Simulation summary

GeSi<sub>3</sub> (R3m)
functional: DFT (r2SCAN)
remark: doubtful: it includes the strain energy of another functional's geometry
formation energy: 0.01 eV per atom

Sn<sub>2</sub>S<sub>3</sub>Te (P2<sub>1</sub>/m)
functional: PBE+D3(BJ)
formation energy: -0.39 eV per atom

Tl<sub>2</sub>Ni<sub>2</sub>Fe<sub>2</sub>TeS<sub>3</sub> (C2)
functional: PET-OMat-S (machine-learned potential)
remark: not the ground state
formation energy: -0.29 eV per atom

PdSeS (Pca2<sub>1</sub>)
functional: PET-MAD-S 1.6 (machine-learned potential)
remark: doubtful: it relaxed to a cell whose proportions differ from the given one's by over 8%
formation energy: -0.35 eV per atom

SnHfS<sub>2</sub>Se<sub>2</sub> (Pm), isolated sheet, thickness 1 layer
functional: DFT (LDA)
formation energy: -0.91 eV per atom

AlScN<sub>2</sub> (P4/mmm)
functional: DFT (r2SCAN)
formation energy: -1.62 eV per atom

Pt<sub>4</sub>GeSi<sub>3</sub> (Pm)
functional: DFT (PBEsol)
formation energy: -0.65 eV per atom

TlAuI<sub>4</sub> (P2<sub>1</sub>/c), isolated sheet, thickness 1 layer
functional: PET-OMAD-S (machine-learned potential)
remark: doubtful: it includes the strain energy of another functional's geometry
formation energy: -0.33 eV per atom